Calculated properties

unsupported (01$\bar{1}$2) slab of corundum-type α-Al$_2$O$_3$ (space group R$\bar{3}$c) containing 8 cation layers, indexed on a 4.8 × 4.8 × 13.0 Å cell, 2×2 cell, bare, doped with 2 Mg for Al and 1 O vacancy per 97 Å² cell, dopants in the outermost cation layer
functional: PBEsol on r2SCAN+rVV10 geometries
remark: the same calculation in r2SCAN+rVV10 missed its lab check
segregation energy from the film's middle (negative if favorable): -1.205 eV per Mg